DFT results

Q: What does r2SCAN+rVV10 give for a single Au adatom at a triangular-microfacet step edge (B step) on the (0001) face of Re?
A: The distance to the nearest Re atom at the step's foot is 2.70 Å, the Bader net atomic charge at the bottom of the step is -0.44 e and the size of the Hirshfeld local spin moment at the step foot is 0.00 Bohr magnetons.